With EAM (force field), we obtain for Ti2WMoCo8 (space group P3m1, no. 156) (under 3 GPa pressure) a mean atomic volume of 13 Å³/atom.
Calculations on HfTiO4 (space group Cmmm) with HSE06 yield a mean atomic volume of 11 Å³/atom.
Calculations on La4PdO8 (space group Cmmm) with PBEsol yield a mean atomic volume of 14 Å³/atom.
Calculations on CsAlS2 (space group R-3m, no. 166) with r2SCAN yield a mean atomic volume of 23 Å³/atom.
Calculations on ordered MgTe0.5Se2.5 (space group C2/c, no. 15) with PBEsol yield a mean atomic volume of 25 Å³/atom.
Calculations on PbMn2Cl6 (space group P-31m, no. 162) with MACE-MPA-0 (machine-learned potential) yield a mean atomic volume of 27 Å³/atom.
Calculations on In4N2AsSb (space group P3m1, no. 156) with LAK yield a mean atomic volume of 24 Å³/atom.
With r2SCAN, we obtain for Y8ON (space group C2, no. 5) (+1.5% isotropic strain within the (010) plane) a mean atomic volume of 30 Å³/atom.